Computed values

LAK predicts that cubic LuH2 (at the r2SCAN equilibrium geometry) has a ⟨v_F⟩ of 8.17 ×10⁵ m/s. HSE06 predicts that a Ge dangling bond (backed by three Ge) near the interface of GeO2 on Ge(111) (1.0 Å into the Ge from interface 1) (remark: one site in one model; shallow levels aren't counted) has a stable defect charge at E_F − E_V = 0, with E_V that of Ge of 0.00 e and an equilibrium charge state at E_F = E_C in Ge of -1 e. harmonic transition-state theory on RPBE//rev-vdW-DF2 predicts that the step HCOOH* + F* → HCOO* + HF* on Mo(110) with a preadsorbed F coverage of 10.7 nm⁻² (1.12 nm² surface supercell) (remark: the layer rearranges into a higher form than its reference, and a lower one may exist; the layer has a lower arrangement that the search missed) has a log10 k_fwd (s⁻¹ per site, unit coverages) at 200 °C of 6.3, a log10 k_fwd (s⁻¹ per site, unit coverages) at 300 °C of 7.4 and a log10 k_fwd (s⁻¹ per site, unit coverages) at 400 °C of 8.1. HSE06 gives a magnesium-on-yttrium substitution in cubic Y2O3 (Ia-3, #206) (substitutional on Wyckoff letter d (multiplicity 24), surrounded by 6 oxygen atoms averaging 2.28 Å away) (remark: a charge may not be stable; not checked against measurements) a highest thermodynamically stable charge state of 3 e. BEEF-vdW on rescaled rev-vdW-DF2 geometries predicts that a single Cu-for-Si substitution 3.8 Å under the mixed Co–Si termination of CoSi2(110) (remark: the same calculation in rev-vdW-DF2 missed its lab check on pure metals) has a substitution energy of Cu for Si relative to bulk Cu and bulk Si of 1.37 eV. r2SCAN predicts that a Zn atom (bonded to 4 O; 3.15 Å from the defect) at interstitial H (charge -1; as H on metal; nearest metals Zn at 1.7 Å, Zn at 1.7 Å, Zn at 2.6 Å, In at 3.0 Å and Zn at 3.1 Å) in amorphous In-Zn oxide (In:Zn = 1:3) (remark: not checked against measurements; a learned potential made the glass; usually not the lowest form at this charge; includes a lasting rearrangement of the glass; without the cell's charged background, about 0.2 eV higher per unit of positive charge; with the core hole its sign may differ) has an initial-state Zn 1s core-level binding energy shift relative to the Zn average in the defect-free film of -0.31 eV and an initial-state zinc 1s core-electron binding energy minus that of the same atom without the defect of 0.02 eV. transition-state theory on rev-vdW-DF2//r2SCAN+rVV10 (no better than guessing on published processes) predicts that the initial uptake of bis(tert-butylimido)bis(dimethylamido)molybdenum after the inhibitor butanal (100 Pa; a full layer wherever it stays) on bare Mo(110) versus amorphous Si3N4 with 4.3 NH2 and 4.3 NH per nm² (precursor partial pressure 10 Pa) (remark: this method missed its lab check on sticking probabilities; first steps on ideal surfaces, not a film's selectivity; one patch of a glass that a learned potential made; the slab has a lower form; this approach missed its lab check on selectivity; uptake on Mo(110) may be too low) has a log10[uptake rate on Mo(110) / uptake rate on Si3N4] at 150 °C of -60.3, a log10[uptake rate on Mo(110) / uptake rate on Si3N4] at 250 °C of -49.2 and a log10[uptake rate on Mo(110) / uptake rate on Si3N4] at 350 °C of -41.7. PBEsol on r2SCAN+rVV10 geometries predicts that a shorted capacitor of polar (Pca21) HfO2 (001) between Ag(111) electrodes (8 cation planes thick, fcc Ag strained to fit the film, abrupt single-domain model, polarization counted from cubic fluorite) (remark: the same calculation in HSE06 missed its lab check) has a conduction-band offset from the electrode Fermi level (P away from the interface) of 2.38 eV, a Φ_n (P pointing toward the interface) of 2.00 eV, a hole barrier height for polarization directed away from the interface of 1.99 eV and a hole injection barrier at the electrode to which the polarization points of 2.37 eV. LAK ΔSCF on r2SCAN geometries predicts that an In atom (neighbours O at 2.11, 2.14, 2.20, 2.21, 2.22 and 2.28 Å; nearest metal In at 3.17 Å) in a-InZnO (In:Zn = 2:1) (pristine, quenched model 2) (remark: not checked against measurements; a learned potential made the glass) has an In 3d core-level shift (CLS) from the mean In binding energy in the pristine film of 0.04 eV. r2SCAN+rVV10 on r2SCAN geometries predicts that interstitially incorporated K in amorphous AlN (Fermi level at the middle of the band gap) (remark: not checked against measurements; a learned potential made the glass) has an energetically favoured charge state of 1 e. optB88-vdW//r2SCAN+rVV10 predicts that the reaction [C6H8]H* + RuO4 → [C6H8]ORuO2(OH)* at a full inhibitor layer of 1-hexyne (bound by BuCCH → C6H9* + ½ H2; 6.1 per nm²) on pristine Cu(111) (1.48 nm² surface unit cell) (remark: not checked against measurements; an unconfirmed saddle; the adsorbed precursor is ionized, so this holds only at about one per cell) has an energy barrier with respect to the adsorbed state of 1.32 eV. LC-ωPBE-D3(BJ)/SMD//B3LYP-D4 with no outer waters and a literature proton hydration energy predicts that the deprotonation of [WO2F2(H2O)2] to [WO2F2(OH)(H2O)]⁻ and H⁺ in aqueous solution (remark: the same calculation in ωB97M-V/SMD missed its lab check; the method's mean absolute error on like measurements is 4.1 log units) has a pKa (25 °C) of 0.5. HSE06 gives LaNiSi (I41md, #109) (at the r2SCAN equilibrium geometry) a ⟨v_F⟩ of 4.24 ×10⁵ m/s. LDA gives perovskite-type SrHfO3 co-doped on the Hf sublattice with 1 Ga and 1 Ta per 8 formula units (lowest arrangement found, stress-free, space group P-1, pseudocubic axes a ≤ b ≤ c, single domain at 0 K and fixed strain) (remark: the same calculation in r2SCAN+rVV10 missed its lab check) an isotropic average of the static dielectric tensor of 30.6, a static dielectric tensor component ε_aa of 30.6, a b-axis static dielectric constant of 28.9 and a static relative permittivity along the c axis of 32.4. PBE0-D3(BJ) on r2SCAN+rVV10 geometries predicts that one N2 molecule in hydrogenated amorphous silicon (a-Si:H) containing 10% hydrogen (H12Si108 supercell) (lowest-energy interstitial site of one cell, centre 2.61 Å from the nearest pristine host atom, shortest contact with the host N···H 2.57 Å) (remark: not checked against measurements; a learned potential made the glass; for the intact gas, which may also react with the glass) has a solution energy (relative to the free gas, negative if bound) of -0.27 eV. HSE06 on r2SCAN geometries predicts that an O atom (bonded to 2 Ga and 1 Zn; 3.21 Å from the defect) at interstitial H (charge -1; as H on metal; nearest metals Ga at 1.6 Å, Zn at 1.8 Å, Ga at 3.0 Å, Zn at 3.2 Å and Ga at 3.3 Å) in low-density a-InGaZnO4 (ρ = 5.24 g/cm³) (remark: such values missed their lab check; a learned potential made the glass; usually not the lowest form at this charge) has an oxygen-17 quadrupolar coupling C_Q of 5.42 MHz. rev-vdW-DF2 gives Rh(cyclo[CH2CH2CHCHCH2CHCHCH])(EtCp) adsorbed on Rh(211) (remark: some starts fell apart, so it may be short-lived) a net adsorbate charge (Bader partitioning of the electron density) of -0.26 e, an adsorption-induced work function shift Δφ for a surface area of 1.78 nm² per adsorbate of -0.90 eV and a highest adsorbate normal-mode frequency (harmonic approximation) of 3017 cm-1. r2SCAN+rVV10 predicts that Mo single atom + V_Se(top) + V_Se(bottom), same column, in free-standing 1H-WSe2 monolayer (adsorbed state, relaxed) (remark: this method missed its lab check) has a distance of the atom from the monolayer mid-plane of 1.55 Å. PBE0-D3(BJ)/SMD//B3LYP-D4 with 12 explicit outer waters gives the ligand exchange [SnCl(H2O)5]³⁺ + Cl⁻ → [SnCl2(H2O)4]²⁺ + H2O in water (remark: the same calculation in ωB97M-V/SMD missed its lab check; the method's mean absolute error on like measurements is 2.2 log units) a common logarithm of the equilibrium binding constant at 25 °C of 4.1. r2SCAN+rVV10 gives SiMe3F adsorbed on bare W(110) (molecular adsorption, coverage 0.88 nm⁻²) a surface deformation energy of 0.05 eV, a deformation energy of the adsorbate of 0.06 eV, a ΔE_int of the deformed adsorbate and slab of -0.81 eV and a nonlocal dispersion contribution to the adsorption energy of -0.40 eV. a collision-limit estimate on r2SCAN-D4//PBE0-D3(BJ) gives the gas-phase reaction GaMe2I → GaMe2 + I (remark: not checked against measurements) a log10 of an upper bound on the high-pressure rate constant in s⁻¹ at 200 °C of -19.4, a log10 of an upper bound on the high-pressure rate constant in s⁻¹ at 300 °C of -13.2 and a log10 of an upper bound on the high-pressure rate constant in s⁻¹ at 400 °C of -8.8. unimolecular rate theory on PBE0-D3(BJ) gives gaseous Al(CH3CH(CH3)O)(N(CH3)2)2 (10 Pa in 100 Pa of N2) (remark: the same calculation in ωB97M-V missed its lab check on main-group rates) a log10 of the total unimolecular decomposition rate constant in s⁻¹ at 100 °C, one-step channels of -7.6, a log10 of the total unimolecular decomposition rate constant in s⁻¹ at 200 °C, one-step channels of -3.1, a log10 of the total unimolecular decomposition rate constant in s⁻¹ at 300 °C, one-step channels of -0.2, a log10 of the total unimolecular decomposition rate constant in s⁻¹ at 400 °C, one-step channels of 1.9 and a temperature giving a total first-order rate constant of 0.01 s⁻¹ for one-step unimolecular decomposition of 235 °C. r2SCAN-D4//ωB97X-D3(BJ) predicts that the reaction MnO2Cl(g) + e⁻ → MnOCl(g) + O⁻(g) (remark: not checked against measurements; a ground state's spin is unsure) has a minimum energy thermochemically required for the reaction at 0 K of 3.20 eV. HSE06 on r2SCAN geometries gives an O atom (bonded to 1 In, 1 Ga and 1 Zn; 3.24 Å from the defect) at an O vacancy (charge 0; the missing O was bonded to 2 Ga and 1 Zn; nearest metals Ga at 1.4 Å, Ga at 1.7 Å, Zn at 2.0 Å, Zn at 3.0 Å and In at 3.2 Å) in a-In–Ga–Zn–O with cation ratio In:Ga:Zn = 2:1:2 (remark: such values missed their lab check; a learned potential made the glass) an oxygen-17 quadrupolar coupling C_Q of -3.77 MHz.